DFT results

formula  space group  system  method  remark  result
BN  F-43m  Be on B's site next to interstitial H, charge -1, spin 1/2, about C3v symmetry, nucleus: Be with 1 H at 1.49 Å and 4 N at 1.64 to 1.68 Å, part of the defect, 1.49 Å from the atom with the most spin  DD-PBE0 on HSE06 geometries  this charge is never the stable one  ⁹Be Fermi contact parameter 2.38 MHz; dipolar hyperfine coupling constant T of ⁹Be (A∥ = a_iso + 2T) -1.45 MHz; e²qQ/h (⁹Be) -0.26 MHz; Voronoi atomic spin population ρ 0.008 electrons
α-Al2O3  R-3c  Be on Al's site, charge +1, spin 1, about C1 symmetry, nucleus: Be with 3 O at 1.58 to 1.60 Å, part of the defect, 2.8 Å from the atom with the most spin  DFT-HSE06  -  ⁹Be Fermi contact parameter 0.26 MHz; dipolar hyperfine coupling constant T of ⁹Be (A∥ = a_iso + 2T) -0.25 MHz; e²qQ/h (⁹Be) 2.13 MHz; EFG asymmetry parameter η 0.11; Voronoi atomic spin population ρ -0.003 electrons; local p-channel spin population (PAW-sphere projection) -0.002 electrons
4H-SiC  -  beryllium on the carbon site (Be_{C}), 4H polytype, charge +1, spin 3/2, on the quasi-cubic site of C, about C3v symmetry, nucleus: Be with 4 Si at 2.10 to 2.11 Å, part of the defect and with the most spin  DFT-HSE06  this charge is never the stable one  ⁹Be Fermi contact parameter -6.51 MHz; dipolar hyperfine coupling constant T of ⁹Be (A∥ = a_iso + 2T) -0.09 MHz; e²qQ/h (⁹Be) 0.03 MHz; Voronoi atomic spin population ρ 0.983 electrons; atomic s spin population ρs (PAW sphere) 0.020 electrons; local p-channel spin population (PAW-sphere projection) 0.490 electrons
cubic diamond (C)  -  pair made of substitutional beryllium and substitutional beryllium (Be_{C}–Be_{C}), charge +1, spin 1/2, about Cs symmetry, nucleus: Be with 6 C at 1.60 to 1.97 Å and 1 Be at 1.84 Å, part of the defect, 3.22 Å from the atom with the most spin  DFT-HSE06  -  ⁹Be Fermi contact parameter 0.20 MHz; dipolar hyperfine coupling constant T of ⁹Be (A∥ = a_iso + 2T) -1.06 MHz; e²qQ/h (⁹Be) 1.75 MHz; EFG asymmetry parameter η 0.39; Voronoi atomic spin population ρ 0.017 electrons; local p-channel spin population (PAW-sphere projection) 0.019 electrons
wurtzite GaN  P63mc  Li on Ga's site next to interstitial Be, charge +1, spin 1/2, about Cs symmetry, nucleus: Be with 3 N at 1.62 to 1.75 Å and 1 Li at 1.93 Å, part of the defect, 3.0 Å from the atom with the most spin  PBEsol on HSE06 geometries  -  ⁹Be Fermi contact parameter 0.16 MHz; dipolar hyperfine coupling constant T of ⁹Be (A∥ = a_iso + 2T) -0.16 MHz; e²qQ/h (⁹Be) 2.06 MHz; Voronoi atomic spin population ρ -0.002 electrons
bixbyite In2O3  Ia-3  Be on In's site, charge 0, spin 1/2, on the In site with 6 O at a mean 2.19 Å, about C1 symmetry, nucleus: Be with 3 O at 1.60 to 1.66 Å, part of the defect, 2.99 Å from the atom with the most spin  PBEsol on HSE06 geometries  a lower, rearranged state exists  ⁹Be Fermi contact parameter 0.31 MHz; dipolar hyperfine coupling constant T of ⁹Be (A∥ = a_iso + 2T) -0.24 MHz; e²qQ/h (⁹Be) 1.91 MHz; Voronoi atomic spin population ρ -0.002 electrons
AlN  -  pair made of beryllium on the aluminum site and carbon on the nitrogen site (Be_{Al}–C_{N}), charge -1, spin 1/2, about C3v symmetry, nucleus: Be with 3 N at 1.77 Å, part of the defect, 2.2 Å from the atom with the most spin  DD-PBE0 on HSE06 geometries  -  ⁹Be Fermi contact parameter -2.22 MHz; dipolar hyperfine coupling constant T of ⁹Be (A∥ = a_iso + 2T) -2.23 MHz; e²qQ/h (⁹Be) 1.35 MHz; Voronoi atomic spin population ρ 0.093 electrons